Calculated properties

Crystal & Theory & Remark & Result \\
\hline
In/Rh(111) (single adatom, B step, triangular microfacet) & transition-state theory on r²SCAN+rVV10 with PBEsol's prefactor & this method missed its lab check on barriers; the slab's magnetism may be an artefact & rate per path of hopping along the step's foot (25 °C) 3.2e+06 s⁻¹; rate per path of hopping along the step's foot (100 °C) 4.5e+07 s⁻¹; rate per path of hopping along the step's foot (250 °C) 9.3e+08 s⁻¹; rate per path of hopping along the step's foot (400 °C) 5e+09 s⁻¹ \\
Pd/Cu(100), single adatom at a close-packed step & transition-state theory on RPBE with r²SCAN+rVV10's prefactor & the same calculation in r2SCAN+rVV10 missed its lab check on barriers & rate per path of hopping along the step's foot (25 °C) 1e+07 s⁻¹; rate per path of hopping along the step's foot (100 °C) 1.3e+08 s⁻¹; rate per path of hopping along the step's foot (250 °C) 2.3e+09 s⁻¹; rate per path of hopping along the step's foot (400 °C) 1.1e+10 s⁻¹ \\
lone aluminum adatom at an A step on Al(111) whose edge has copper in every second site & transition-state theory on RPBE with r²SCAN+rVV10's prefactor & the same calculation in r2SCAN+rVV10 missed its lab check on barriers; the added element's arrangement is assumed & rate per path of hopping along the step's foot (25 °C) 310000 s⁻¹; rate per path of hopping along the step's foot (100 °C) 9.5e+06 s⁻¹; rate per path of hopping along the step's foot (250 °C) 4.6e+08 s⁻¹; rate per path of hopping along the step's foot (400 °C) 4e+09 s⁻¹ \\
single platinum adatom at an A-type step, with its square microfacet, on Ru(0001) & transition-state theory on RPBE with PBEsol's prefactor & the same calculation in r2SCAN+rVV10 missed its lab check on barriers & rate per path of hopping along the step's foot (25 °C) 8.0 s⁻¹; rate per path of hopping along the step's foot (100 °C) 1800 s⁻¹; rate per path of hopping along the step's foot (250 °C) 830000 s⁻¹; rate per path of hopping along the step's foot (400 °C) 2.5e+07 s⁻¹ \\
Mg/Nb(110), single adatom at a close-packed step & transition-state theory on PBEsol & the same calculation in r2SCAN+rVV10 missed its lab check on barriers; only a scale, as the barrier is under 3 kT & rate per path of hopping along the step's foot (400 °C) 2.2e+11 s⁻¹ \\
a single Nb adatom at a close-packed step of Au(100) & transition-state theory on PBEsol & the same calculation in r2SCAN+rVV10 missed its lab check on barriers; the adatom is metastable, as it's lower once it enters or rearranges the surface; the prefactor is assumed, and may be tenfold off & rate per path of hopping along the step's foot (25 °C) 21000 s⁻¹; rate per path of hopping along the step's foot (100 °C) 1.3e+06 s⁻¹; rate per path of hopping along the step's foot (250 °C) 1.6e+08 s⁻¹; rate per path of hopping along the step's foot (400 °C) 2.5e+09 s⁻¹ \\
a single Rh adatom at a B step (with a triangular microfacet) of Hf(0001) & transition-state theory on r²SCAN+rVV10 with PBEsol's prefactor & this method missed its lab check on barriers; the slab's magnetism may be an artefact & rate per path of hopping along the step's foot (25 °C) 5.1e+09 s⁻¹; rate per path of hopping along the step's foot (100 °C) 1.7e+10 s⁻¹; rate per path of hopping along the step's foot (250 °C) 6.3e+10 s⁻¹ \\